Computed values

tetragonal SrTiO3, vanadium-on-Ti substitution, net magnetization 1 μB (q = 0), 2 μB (q = -1) by DD-r2SCAN (remark: depends on the cell's size; may include a distortion of the host itself; such values missed their lab check) => vertical excitation energy from the defect level to the CBM, initial charge state -1 2.15 eV, vertical luminescence energy for valence-band hole capture, initial defect charge -1 1.60 eV, vertical photoionisation energy for hole release from charge state 0 3.73 eV
a shorted capacitor of polar (Pca21) Hf0.5Zr0.5O2 (001) between Si-ended CoSi2(001) electrodes, 8 cation planes thick, ordered alloy, fluorite-type CoSi2 strained to fit the film, abrupt single-domain model, polarization counted from cubic fluorite, with 1/2 O added for each outermost cation at its top interface, at the top electrode by r2SCAN+rVV10 (remark: this method missed its lab check; the electrode is strained by up to 5.1%; includes any change in the interface's bonding) => change in electron barrier height on polarisation reversal (pointing away from the electrode minus towards it) 1.52 eV, λ_eff of the electrode/film interface 0.145 Å
reaction Ni(tmeda)(C2H5)Cl* → Ni(tmeda)Cl* + C2H5* on Al-terminated NiAl(100), tmeda: tetramethylethylenediamine by optB88-vdW//rev-vdW-DF2 (remark: this method puts whole depositions too far uphill; a bond is so stretched that an adsorbate may be little more than its pieces; a pose with a barely broken bond is lower) => energy change of the surface reaction, each species adsorbed on its own -2.59 eV
amorphous SiO2 with 4.1 OH per nm², band of the O-H stretch of hydrogen-bonded OH bonded to Si (the higher in wavenumber of 2 such; one mode per cell) at the reacting site before the step O-H* + SiMe3(NC4H8) → O-SiMe2(NC4H8)* + CH4, 1.5 nm² cell by DFT-PBEsol (remark: not checked against measurements; one small patch, and a learned potential made the glass) => IR intensity per cell with the field normal to the surface 1.4 km/mol